Simulation summary

Task: estimate the r²SCAN result for a Ga atom (bonded to 4 O; 2.96 Å from the defect) at an O vacancy (charge +2; the missing O was bonded to 2 In and 1 Zn; nearest metals In at 2.2 Å, Ga at 2.4 Å, Zn at 2.7 Å, Ga at 3.0 Å and In at 3.0 Å) in InGaZnO4 (amorphous) (remark: such values missed their lab check; a learned potential made the glass).
Answer: ⁷¹Ga quadrupole coupling constant (C_Q) 7.2 MHz and η_Q 0.74

Task: estimate the r²SCAN result for a Ga atom (bonded to 4 O at 1.82 to 1.89 Å) (the lower in coupling of 2 such) in amorphous Ga2O3 (defect-free, quenched sample 3) (remark: such values missed their lab check; a learned potential made the glass).
Answer: ⁷¹Ga quadrupole coupling constant (C_Q) -17.4 MHz and η_Q 0.80

Q: What does LAK on r2SCAN geometries give for a Ga atom (bonded to 5 O; 3.95 Å from the defect) at interstitial H (charge +1; as a hydroxyl; nearest metals In at 2.7 Å, In at 2.7 Å, In at 2.7 Å, Ga at 3.0 Å and In at 3.3 Å) in amorphous In-Ga oxide (In:Ga = 1:1) (remark: such values missed their lab check; a learned potential made the glass)?
A: The ⁷¹Ga quadrupole coupling constant (C_Q) is 9.8 MHz.

Q: What does LAK on r2SCAN geometries give for a Ga atom (bonded to 4 O at 1.81 to 1.90 Å) (the lower in coupling of 2 such) in amorphous indium gallium zinc oxide with an atomic ratio of In:Ga:Zn = 1:3:2 (defect-free, quenched sample 7) (remark: such values missed their lab check; a learned potential made the glass)?
A: The ⁷¹Ga quadrupole coupling constant (C_Q) is 10.5 MHz.